DFT results

substrate-free TiO2 film (tetragonal rutile, P42/mnm) with (001) orientation and 10 layers of cations, 2×2 surface unit cell, area 84 Å², H2O adsorbed on both sides, 12 on each / LDA on r2SCAN+rVV10 geometries (remark: not checked against measurements; these methods wrongly put other TiO2 phases below rutile) / formation energy from bulk rutile (P42/mnm) and free H2O molecules at 0 K -414.6 meV per cation